DFT results

Within GGA-PBEsol, the band of the Hf-O stretch of O bonded to Ga and Hf (mixed with the Ga-O stretch of O bonded to Ga and Hf; one mode per cell) at the reacting site after the step HfCl4 → HfCl3* + Cl* on clean β-Ga2O3(010) surface (1.4 nm² per periodic cell) (remark: not checked against measurements; other bonds also changed, which the equation doesn't show; the product may have lower forms) is found to have an integrated IR absorption intensity per cell, polarised along the surface normal of 70 km/mol. Within r²SCAN+rVV10, the band of the Si-O stretch of OH bonded to Si (the lower in wavenumber of 2 such; one mode per cell) at the reacting site before the step O-H* + O-SiH3* → (O)2SiH2* + H2 (earlier: SiH3(NiPr2) binds at O-H and loses NiPr2 as HNiPr2) on amorphous SiO2 with 4.1 OH per nm² (1.5 nm² cell) (remark: not checked against measurements; one small patch, and a learned potential made the glass) is found to have an integrated IR absorption intensity per cell, polarised along the surface normal of 8.8 km/mol. Within r²SCAN+rVV10, the band of the rock of SiH2 bonded to C and Ge (mixed with the rock of CH3 bonded to Si; one mode per cell) at the reacting site after the step SiH3CH3(g) → SiH2CH3* + H* (at the two atoms of one dimer (bare Ge and bare Ge)) on otherwise H-covered Si(001)-2×1 (2.4 nm² cell) (remark: not checked against measurements; the product may have lower forms) is found to have an integrated IR absorption intensity per cell, polarised along the surface normal of 1.6 km/mol. Within GGA-PBEsol, the band of the rock of SH2 bonded to Zn (mixed with the wag of SH2 bonded to Zn; the lower in wavenumber of 2 such; 2 modes per cell) at the reacting site before the step S-H* + HfCl4 → S-HfCl3* + HCl on ZnS(110) (B3 structure) with a partially dissociated H2S layer (1:1 with surface Zn, one-third present as SH + H) (1.2 nm² per periodic cell) (remark: not checked against measurements) is found to have an integrated IR absorption intensity per cell, polarised along the surface normal of 0.7 km/mol. The band of the symmetric N-H stretch of NH2 bonded to Si (2 modes per cell) at the reacting site before the step N-H* + SiMe3(NMe2) → N-SiMe3* + HNMe2 on a-Si3N4 with 4.3 NH2 sites/nm² and 4.3 NH sites/nm² (1.2 nm² per periodic cell) was studied in GGA-PBEsol (remark: not checked against measurements; one small patch, and a learned potential made the glass), where its integrated IR absorption intensity per cell, polarised along the surface normal equals 5.6 km/mol. The band of the bend of OH bonded to two Hf (the 2nd highest in wavenumber of 4 such; one mode per cell) at the reacting site after the step O-HfCl3* + H2O → O-HfCl2(OH)* + HCl (earlier: HfCl4 binds at O-H and loses Cl as HCl) on hydroxylated (-111)-oriented monoclinic HfO2 surface with 2.3 × 10¹⁴ terminal and 2.3 × 10¹⁴ bridging OH per cm² (1.3 nm² per periodic cell) was studied in rev-vdW-DF2 (remark: not checked against measurements; the product may have lower forms), where its integrated IR absorption intensity per cell, polarised along the surface normal equals 61 km/mol. Within GGA-PBEsol, the band of the O-H stretch of hydrogen-bonded OH bonded to Al, Ga and In (one mode per cell) at the reacting site after the step O-H* + O-AlMe2* → (O)2AlMe* + CH4 (earlier: AlMe3 monomer binds at O-H and loses Me as CH4) on OH-terminated amorphous InGaZnO4 (6.9 OH nm⁻²) (1.2 nm² per periodic cell) (remark: not checked against measurements; one small patch, and a learned potential made the glass; another conformer than in r2SCAN+rVV10; the product may have lower forms) is found to have an integrated IR absorption intensity per cell, polarised along the surface normal of 0.1 km/mol. Within GGA-PBEsol, the band of the Zn-O stretch of O bonded to Mo and Zn (mixed with the Zn-O stretch of O bonded to Mo and three Zn; one mode per cell) at the reacting site after the step MoO2Cl2 → MoO2Cl* + Cl* on bare wurtzite ZnO(10-10) (1.3 nm² per periodic cell) (remark: not checked against measurements; the product may have lower forms; rough, from few k-points) is found to have an IR intensity per cell summed over both in-plane directions of 52 km/mol.